Calculated properties

cubic ZnAl2S4 [Fd-3m, cubic], neutral Al vacancy defect (Vac_Al), supercell of 28 atoms by LDA -> theoretical largest gap near EF 1.893 eV, theoretical highest occupied to lowest unoccupied eigenvalue gap 0.000 eV; vs expt.: undoped ZnAl2S4 (spinel, Fd-3m): band gap = 3.42 eV